We ran r2SCAN on interstitial Nb in amorphous Si3N4 (charge 0 e, most stable site in each amorphous cell, cell-averaged) (remark: this method missed its lab check; a learned potential made the glass; the guest binds to a flaw of the glass in some cells) and found that its distance from Nb to its nearest atom is 2.18 Å.